DFT results

Within LDA, Te at the Sb position in Ga₄NP₂Sb (Pmm2, No. 25) (sublattice concentration 1/4) is found to have a density of states within about 0.4 eV of the Fermi level of 0.148 states/eV per atom.
Li at the Mg position in Ca₃MgO₄ (Pmmm, No. 47) (sublattice concentration 1/4) was studied in HSE06 (remark: doubtful: the run may have ended in a false, metastable or unconverged electronic or spin state), where its computed widest gap near the Fermi level equals 5.687 eV, its computed gap between filled and empty levels equals 0.000 eV, its net spin moment of the cell equals 0.250 μB and its largest spin moment on one atom equals 0.087 μB.
Neutral B at an interstitial site in Sc₄Sb₃Te (Cmmm, No. 65) (periodic cell with 32 atoms) was studied in PBEsol, where its density of states within about 0.4 eV of the Fermi level equals 0.391 states/eV per atom.
Sn substituting for Al in Sr3NiAl3Ge2 (P-62m) (5.56% Sn) was studied in r²SCAN, where its density of states within about 0.4 eV of the Fermi level equals 0.397 states/eV per atom.
Within HISS, the (100) surface plane of NaAg₂AsO₄ (I4̄2m, No. 121) (4.9 Å thick film) is found to have a computed smallest direct gap of 3.237 eV.
A free-standing 2D crystal of LiH₂N was studied in r²SCAN, where its lattice constant a equals 3.390 Å, its lattice constant b equals 4.749 Å and its height between the outermost atoms equals 3.372 Å.
Within LDA+U, Np₂SO (P4/mmm, No. 123) is found to have a density of states within about 0.4 eV of the Fermi level of 0.688 states/eV per atom, a spin polarisation near the Fermi level of 52.58 %, a largest spin moment on one atom of 3.639 μB and an energy of mixing from NpS and NpO in the Fm-3m structure of -47.17 meV/atom.
Hf6FeNi (Fmmm) was studied in PBEsol, where its lattice constant a equals 6.299 Å, its lattice constant b equals 6.300 Å, its lattice constant c equals 14.60 Å, its density equals 13.59 g/cm³, its mean distance to the nearest neighbour equals 2.797 Å and its mean distance from Hf to its 4 nearest neighbours equals 2.826 Å.
Within MS1, the (010) surface plane of Pb₄Cd₂S₃Se₃ (C2/m, No. 12) (6.2 Å thick film) is found to have a work function of 4.33 eV.
The (100) surface plane of GaAl₄PSb₄ (Imm2, No. 44) (8.5 Å thick film) was studied in PBEsol, where its surface energy equals 0.62 J/m2.
Within PBEsol+D3(BJ), KLiCu₂Br₄ (I222, No. 23) (remark: doubtful: it includes the strain energy of another functional's geometry) is found to have a formation energy of -1.04 eV/atom.
Within PBEsol, HfNb₇C₆Si₂ (P3m1, No. 156) is found to have a density of states within about 0.4 eV of the Fermi level of 0.397 states/eV per atom, a shear modulus (Hill average) of 146.3 GPa, a Young's modulus (Hill average) of 367.0 GPa, an elastic constant C11 of 422.8 GPa, an elastic constant C12 of 159.8 GPa and an elastic constant C13 of 177.8 GPa.
Ti₈C₅ (R3̄m, No. 166) was studied in LDA, where its density of states within about 0.4 eV of the Fermi level equals 0.531 states/eV per atom.
Pb at the Al position (next to 3 As and 1 P) in Ga₅Al₃P₆As₂ (Cm, No. 8) (sublattice concentration 1/6) was studied in r2SCAN+rVV10+SOC, where its computed widest gap near the Fermi level equals 0.831 eV and its computed gap between filled and empty levels equals 0.000 eV.
The (100) surface plane of Cs₂MgSnTe₄ (I4̄2m, No. 121) (9.0 Å thick film) was studied in HSE06, where its surface energy equals 0.14 J/m2.
Within PBEsol+SOC, the (110) surface plane of CoPd₃ (P4/mmm, No. 123) (7.6 Å thick film) (remark: doubtful: it includes the strain energy of another functional's geometry) is found to have a surface energy of 2.04 J/m2.
Ca4PbTe5 (I4/mmm) was studied in HSE12, where its computed smallest direct gap equals 1.866 eV.
A neutral missing S atom (site 1 of 2) in TiP₂S₆ (R3, No. 146) (relative to the pure elements, supercell of 36 atoms) was studied in r2SCAN+D3(BJ)-ATM, where its formation energy equals 1.57 eV.
Within HSE06, neutral O at an interstitial site in Nb₂Cr (I4/mmm, No. 139) (periodic cell with 27 atoms) is found to have a density of states within about 0.4 eV of the Fermi level of 0.691 states/eV per atom.
YZr₄N₄ (I4/m, No. 87) was studied in HSE06, where its density of states within about 0.2 eV of the Fermi level equals 0.281 states/eV per atom.
Within PBEsol, the (001) surface of CePtZn (Pnma) (7.9 Å film) is found to have a mean distance to the nearest neighbour of 2.670 Å, a distance between the film's outermost nuclei of 6.821 Å and a shortest distance between two atoms of 2.547 Å.
Ba₂Cu₄AsSb₃ (C222, No. 21) was studied in r²SCAN, where its density of states within about 0.4 eV of the Fermi level equals 0.332 states/eV per atom.
Within BEEF-vdW, the (010) surface plane of La₂PtSn₂ (C2/m, No. 12) (9.3 Å thick film) is found to have a work function of 3.67 eV.
La₂Ni₄InGa₃ (P4̄m2, No. 115) was studied in HISS, where its density of states within about 0.4 eV of the Fermi level equals 0.528 states/eV per atom.